Simulation summary

cubic yttrium(III) oxide, Cuᵢ defect; DFT-r2SCAN; shortest Cu–O bond length, q = +3: 2.10 Å; shortest Cu–O bond length, q = +2: 2.08 Å
magnesium aluminium oxide spinel, Cuᵢ defect; DFT-HSE06 (remark: this charge state isn't settled); shortest Cu–O bond length, q = +3: 1.88 Å; shortest Cu–O bond length, q = +2: 1.87 Å; shortest Cu–O bond length, q = +1: 1.84 Å; shortest Cu–O bond length, q = -1: 1.93 Å
macedonite (lead titanium oxide), Cuᵢ defect; DFT-HSE06; shortest Cu–O bond length, q = +3: 1.81 Å; shortest Cu–O bond length, q = +2: 1.91 Å; shortest Cu–O bond length, q = +1: 2.06 Å
α-beryllium monoxide, Cuᵢ defect; DFT-r2SCAN (remark: this charge state isn't settled); shortest Cu–O bond length, q = -3: 1.79 Å; shortest Cu–Be bond length, q = -4: 1.91 Å
anatase TiO2 (space group I41/amd), Cu on Ti's site; DFT-HSE06 (remark: this charge state isn't settled); shortest Cu–O bond length, q = -1: 1.96 Å; displacement of Cu from the lattice site in charge state -1: 0.00 Å; shortest Cu–O bond length, q = -2: 1.97 Å; displacement of Cu from the lattice site in charge state -2: 0.01 Å
ordered Hf₀.₅Zr₀.₅O₂ (space group No. 65), Cuᵢ defect; DFT-r2SCAN (remark: this charge state isn't settled); shortest Cu–O bond length, q = +3: 1.89 Å; shortest Cu–O bond length, q = 0: 1.99 Å
ZrO2 (space group P42/nmc), Cu on Zr's site; DD-RSH-CAM (remark: this charge state isn't settled); shortest Cu–O bond length, q = -3: 2.21 Å; displacement of Cu from the lattice site in charge state -3: 0.00 Å
hexagonal La2O3 (space group P-3m1), interstitial Cu; DD-RSH-CAM; shortest Cu–O bond length, q = +3: 1.82 Å; shortest Cu–O bond length, q = +2: 1.92 Å; shortest Cu–O bond length, q = +1: 2.22 Å; shortest Cu–O bond length, q = -1: 2.53 Å
wurtzite zinc monoxide (space group No. 186), Cuᵢ defect; DFT-HSE06; shortest Cu–O bond length, q = +2: 1.95 Å; shortest Cu–O bond length, q = +1: 1.79 Å
α-quartz SiO2 (space group P3221), interstitial Cu; DFT-r2SCAN; shortest Cu–O bond length, q = -1: 2.11 Å
cubic scandium(III) oxide (space group No. 206), Cuᵢ defect; DFT-HSE06 (remark: this charge state isn't settled); shortest Cu–O bond length, q = +3: 2.01 Å; shortest Cu–O bond length, q = +2: 2.00 Å; shortest Cu–O bond length, q = +1: 2.10 Å
HfO2 (space group P42/nmc), Cu on Hf's site; DFT-HSE06 (remark: this charge state isn't settled); shortest Cu–O bond length, q = +7: 1.78 Å; displacement of Cu from the lattice site in charge state +7: 0.96 Å; shortest Cu–O bond length, q = +6: 1.79 Å; displacement of Cu from the lattice site in charge state +6: 0.87 Å; shortest Cu–O bond length, q = -2: 1.95 Å; displacement of Cu from the lattice site in charge state -2: 0.32 Å
Dy₂O₃ (dysprosium(III) oxide) (space group No. 206), Cuᵢ defect; DFT-r2SCAN (remark: this charge state isn't settled); shortest Cu–O bond length, q = +3: 2.10 Å; shortest Cu–O bond length, q = +2: 2.01 Å; shortest Cu–O bond length, q = 0: 1.93 Å; shortest Cu–O bond length, q = -1: 2.09 Å; shortest Cu–O bond length, q = -2: 2.12 Å
Si₂ON₂ (disilicon dinitride oxide) (space group No. 36), Cu_{Si} defect; DD-RSH-CAM; shortest Cu–O bond length, q = -2: 1.84 Å; displacement of Cu from the lattice site in charge state -2: 0.19 Å; shortest Cu–N bond length, q = -3: 1.97 Å; displacement of Cu from the lattice site in charge state -3: 0.06 Å
corundum-type gallia, Cu_{Ga} defect; DD-RSH-CAM; shortest Cu–O bond length, q = +2: 1.91 Å; displacement of Cu from the lattice site in charge state +2: 0.26 Å; shortest Cu–O bond length, q = +1: 1.93 Å; displacement of Cu from the lattice site in charge state +1: 0.18 Å; shortest Cu–O bond length, q = 0: 1.95 Å; displacement of Cu from the lattice site in charge state 0: 0.08 Å
MgO (magnesium monoxide) (space group No. 225), Cuᵢ defect; DFT-r2SCAN (remark: this charge state isn't settled); shortest Cu–O bond length, q = 0: 2.06 Å
rhombohedral YOF (space group R-3m), interstitial Cu; DFT-r2SCAN; shortest Cu–O bond length, q = +3: 1.91 Å; shortest Cu–O bond length, q = +2: 1.89 Å
bixbyite indium sesquioxide (space group No. 206), Cuᵢ defect; DD-RSH-CAM; shortest Cu–O bond length, q = +3: 1.98 Å; shortest Cu–O bond length, q = +2: 2.03 Å; shortest Cu–O bond length, q = +1: 1.91 Å
ferroelectric LiNbO3 (space group R3c), Cu on Li's site; DFT-r2SCAN; shortest Cu–O bond length, q = +1: 1.98 Å; displacement of Cu from the lattice site in charge state +1: 0.09 Å; shortest Cu–O bond length, q = 0: 1.94 Å; displacement of Cu from the lattice site in charge state 0: 0.63 Å
alpha-TeO2 (space group P41212), Cu on Te's site; DFT-HSE06 (remark: this charge state isn't settled); shortest Cu–O bond length, q = +2: 1.89 Å; displacement of Cu from the lattice site in charge state +2: 0.69 Å; shortest Cu–O bond length, q = -2: 1.90 Å; displacement of Cu from the lattice site in charge state -2: 0.49 Å; shortest Cu–O bond length, q = -3: 1.91 Å; displacement of Cu from the lattice site in charge state -3: 0.75 Å
zircon (ZrSiO₄), Cuᵢ defect; DFT-r2SCAN (remark: this charge state isn't settled); shortest Cu–O bond length, q = -2: 2.05 Å; shortest Cu–O bond length, q = -3: 2.02 Å
yttrium aluminum garnet (Y₃Al₅O₁₂), Cuᵢ defect; DFT-r2SCAN (remark: this charge state isn't settled); shortest Cu–O bond length, q = +3: 1.81 Å
ordered PbZr₀.₅Ti₀.₅O₃ (space group No. 160), Cuᵢ defect; DFT-HSE06 (remark: this charge state isn't settled); shortest Cu–O bond length, q = +3: 1.83 Å; shortest Cu–O bond length, q = +2: 1.95 Å; shortest Cu–O bond length, q = +1: 2.04 Å; shortest Cu–O bond length, q = -1: 1.92 Å